Computed values

With DFT (r2SCAN), we obtain for cubic YbIr2 [Fd-3m, No. 227] an optical reflectivity R at 450 nm of 71 %, an optical reflectivity R at 550 nm of 70 %, an optical reflectivity R at 633 nm of 71 % and an optical reflectivity R at 650 nm of 70 %.
Calculations on UMn2Si2 [I4/mmm] with DFT (r2SCAN) yield an optical reflectivity R at 450 nm of 44 %, an optical reflectivity R at 550 nm of 49 %, an optical reflectivity R at 633 nm of 53 % and an optical reflectivity R at 650 nm of 53 %.
With DFT (r2SCAN), we obtain for cubic PuRh2 [Fd-3m, No. 227] an optical reflectivity R at 450 nm of 56 %, an optical reflectivity R at 550 nm of 62 %, an optical reflectivity R at 633 nm of 65 % and an optical reflectivity R at 650 nm of 66 %.